PBEsol predicts that the (100) face of Sc5Co [C2/m, no. 12] (10.1 Å slab) has a γ_surf of 1.17 J m⁻².
PBEsol predicts that the (010) face of ScMoB2 [Amm2, no. 38] (9.7 Å slab) has a γ_surf of 3.35 J m⁻².
vdW-DF3-opt1 gives the (001) surface of Ca4IrCu [C2/c] (10.6 Å film) (remark: doubtful: it includes the strain energy of another functional's geometry) a γ_surf of 0.85 J m⁻².
HSE03 gives the (101) surface of Pd5Cu4 [I4/mmm] (13.4 Å film) (remark: doubtful: it includes the strain energy of another functional's geometry) a γ_surf of 1.51 J m⁻².
PET-OMAD-S (machine-learned potential) gives the (100) face of BaIr2BAs [I4mm, no. 107] (9.9 Å slab) a γ_surf of 1.31 J m⁻².
r²SCAN+rVV10 gives the (100) face of HfNiGe [Pnma, no. 62] (9.7 Å slab) (remark: doubtful: it includes the strain energy of another functional's geometry) a γ_surf of 2.67 J m⁻².
PET-OMat-S (machine-learned potential) gives the (100) face of NpAl4 [Imma, no. 74] (8.8 Å slab) (remark: not the ground state) a γ_surf of 1.14 J m⁻².
EAM (force field) predicts that the (110) surface of Ti5TaCo4 [P4/mmm] (8.3 Å film) has a γ_surf of 1.69 J m⁻².
PBEsol+D3(BJ) predicts that the (100) surface of Hg5Se2Te3 [I-4m2] (9.0 Å film) (remark: doubtful: it includes the strain energy of another functional's geometry) has a γ_surf of 0.51 J m⁻².
PET-OMat-S (machine-learned potential) gives the (11-20) surface of LaPdSi [P63/mmc] (8.4 Å film) a γ_surf of 1.18 J m⁻².
PET-OMat-S (machine-learned potential) predicts that the (11-20) face of LaYAsSb [R3m, no. 160] (8.6 Å slab) has a γ_surf of 0.98 J m⁻².
HSE06 gives the (100) face of Pd2AsTe [P21/c, no. 14] (8.1 Å slab) (remark: doubtful: it includes the strain energy of another functional's geometry) a γ_surf of 0.26 J m⁻².
HSEsol gives the (001) face of LaAgCu [C2/m, no. 12] (11.5 Å slab) (remark: doubtful: it includes the strain energy of another functional's geometry) a γ_surf of 1.01 J m⁻².
r²SCAN+D3(BJ) predicts that the (110) surface of Sc2InAlN4 [P4mm] (6.7 Å film) has a γ_surf of 1.32 J m⁻².
HISS predicts that the (010) face of Ta2Nb7 [C2/m, no. 12] (9.3 Å slab) (remark: doubtful: it includes the strain energy of another functional's geometry) has a γ_surf of 2.46 J m⁻².
PBEsol gives the (100) face of Sr3Al2SnGe [Imm2, no. 44] (4.3 Å slab) a γ_surf of 0.83 J m⁻².
LDA gives the (100) surface of Li2InSbSe4 [I-4m2] (5.6 Å film) (remark: doubtful: it includes the strain energy of another functional's geometry) a γ_surf of 0.32 J m⁻².
r²SCAN+SOC predicts that the (100) face of Ca2Sc2Sb2P [I4/mmm, no. 139] (12.1 Å slab) (remark: doubtful: it includes the strain energy of another functional's geometry) has a γ_surf of 0.65 J m⁻².
r²SCAN+SOC gives the (001) face of Zr8Au [I4/mmm, no. 139] (8.4 Å slab) a γ_surf of 1.51 J m⁻².
MACE-MPA-0 (machine-learned potential) gives the (010) face of Ti2CrCN2 [Immm, no. 71] (8.3 Å slab) a γ_surf of 1.75 J m⁻².
optPBE-vdW predicts that the (11-20) face of Sc4Pd2NiZn [R-3m, no. 166] (4.6 Å slab) (remark: doubtful: it includes the strain energy of another functional's geometry) has a γ_surf of 1.26 J m⁻².
MS1 gives the (101) surface of Rb2OsO4 [I-42m] (5.1 Å film) (remark: doubtful: it includes the strain energy of another functional's geometry) a γ_surf of 0.12 J m⁻².
PBEsol predicts that the (110) face of Cr3Ru [P4/mmm, no. 123] (8.0 Å slab) (remark: doubtful) has a γ_surf of 3.27 J m⁻².
TM predicts that the (100) face of HfSbTe [Immm, no. 71] (9.6 Å slab) (remark: doubtful: it includes the strain energy of another functional's geometry) has a γ_surf of 1.31 J m⁻².